At the r2SCAN on HSE06 geometries level, Co_Ga in wurtzite GaN (P6_3mc) (charge +1, spin 5/2, about C3v symmetry, nucleus: Ga with 4 N at 1.94 to 1.99 Å, 3.2 Å from the atom with the most spin, mean of 3 alike) shows a CQ(⁶⁹Ga) of 16.1 MHz and a net unpaired spin inside the atomic Voronoi polyhedron of 0.011 electrons.